Simulation summary

CH3C(CH)N on Mo(111)
functional: rev-vdW-DF2
shortest bond from adsorbate C to surface Mo: 2.24 Å
shortest bond from adsorbate N to surface Mo: 2.13 Å
C-H bond length within the adsorbate: 1.10 Å
longest C-C bond length within the adsorbate: 1.50 Å
C-N bond length within the adsorbate: 1.40 Å